DFT results

Within rev-vdW-DF2, Me-amd* + SiI₂* formation from SiI₂N(C(CH₃)(NCH₃))(CH₃)* on (111)-oriented, Ni/Si-terminated NiSi (Me-amd: N,N'-dimethylacetamidinate) (remark: this method missed its lab check; only an estimate, as no saddle converged) is found to have an Ea from the adsorbed reactant of 0.46 eV.
Within PBEsol, a random distribution of molybdenum vacancies in Mo₃Si (trimolybdenum silicide) (Pm-3n) (12.0 per 100 lattice sites, or 16% of the Mo sites) is found to have an rms displacement u_rms of atoms from their lattice sites of 0.12 Å and a largest principal strain against the perfect crystal at equal volume (in any cell, uncertain by up to 2 points) of 1.3 %.
boron interstitial in the subsurface region of Mo(110) (1.8 B atoms/nm², most stable site up to 2.15 Å deep) was studied in RPBE on rescaled rev-vdW-DF2 geometries (remark: the same calculation in rev-vdW-DF2 missed its lab check on pure metals), where its ΔE_abs for BH₃(g) → B(abs) + 3/2 H₂(g) (negative if exothermic) equals -0.16 eV and its energy with respect to surface-adsorbed B equals 0.57 eV.
A Zn atom (neighbours O at 1.83, 1.92 and 2.06 Å; nearest metal Zn at 2.81 Å) in a-GaZnO (Ga:Zn = 1:5) (defect-free, quenched sample 1) was studied in LAK ΔSCF on r²SCAN geometries (remark: not checked against measurements; a learned potential made the glass), where its core-electron binding energy shift ΔCEBE of Zn 2p from the Zn mean in the defect-free film equals 0.91 eV.
The Al-Fe pair (Al(Si)–Feᵢ) in diamond cubic elemental silicon (charge +1, spin 2, about Cs symmetry, nucleus: Al with 4 Si at 2.37 to 2.51 Å and 1 Fe at 2.45 Å, part of the defect, 2.45 Å from the atom with the most spin) was studied in r²SCAN on HSE06 geometries (remark: the isotropic part lacks core polarization), where its a_iso(²⁷Al) equals -0.70 MHz and its axial part b of the aluminum-27 hyperfine interaction (A∥ = A_iso + 2b) equals 1.45 MHz.
Within r²SCAN+rVV10, wurtzite GaN with Zn on 8.33% of the cation sites and Ti on 8.33% of the cation sites ((0001) film at +2% biaxial strain, one quasi-random Ga40Zn4Ti4N48 cell) (remark: not checked against measurements) is found to have a basal-plane static dielectric constant at fixed strain of 11.09 and a static dielectric constant along c at fixed strain of 12.80.
Within HSE06, wurtzite AlN with Sc on 16.7% of the cation sites, with the dopants filling adjacent basal planes in turn (stress-free, Al40Sc8N48 cell, single domain) is found to have a stiffness coefficient C11 of 355 GPa, a stiffness coefficient C12 of 133 GPa, a stiffness coefficient C13 of 121 GPa, a stiffness coefficient C33 of 315 GPa and a stiffness coefficient C44 of 96 GPa.
Within r²SCAN-D4/SMD//B3LYP-D4, the aqueous cleavage of the Si-N bond of SiF3-NHSiH3 (a cluster model of silicon nitride) by NH3 (3 further explicit waters, etchant at 1 mol/L, associative path) (remark: this method missed its lab check; the change with temperature is unreliable; ωB97M-V's Si-N barriers are far below those from measured etch rates) is found to have a log10(k_Eyring/s⁻¹) per bond at 80 °C with 1 mol/L etchant of 5.1.
gas-phase HCl activation by Mo(CO)₅ through oxidative addition to yield MoHCl(CO)₅ was studied in ωB97X-D3(BJ), where its Hirshfeld charge at the Mo center of the product equals 0.26 e.
Within HSE06 on r²SCAN geometries, the coherent twin boundary on (111) in BAs (F-43m) (a rotation twin, under 2% compressive biaxial strain in the plane) (remark: not checked against measurements) is found to have a fault energy per unit area of -8.3 mJ/m².
Hf–N bond cleavage in Hf(OH)₃-NHHf(OH)₃ (a cluster model of an oxidized hafnium nitride surface) by HF in aqueous solution (3 further explicit waters, etchant at 1 mol/L, a path on which the metal first binds the new group) was studied in ωB97M-V/SMD//B3LYP-D4 (remark: this method missed its lab check; includes the metal's uptake of water; the metal may hold too few waters; forms with a further bridge, which can be much lower, were left out), where its ΔEel(separated reactants → reactant complex) equals -245.6 kJ/mol, its TS1 electronic energy relative to the free reactants (Hf-F bond forms) equals -223.4 kJ/mol, its electronic energy, with respect to the isolated reactants, of the intermediate with the bond unbroken and a new group other than H2O bound to the metal centre equals -281.6 kJ/mol and its electronic energy ΔE of the product complex referenced to the free reactants equals -322.6 kJ/mol.
Within ωB97M(2)//PBE0-D3(BJ), the gas-phase reaction SnH3(OiPr) → SnH3(OH) + propene (remark: not checked against measurements) is found to have a ΔH(298 K) of reaction of 61.6 kJ/mol.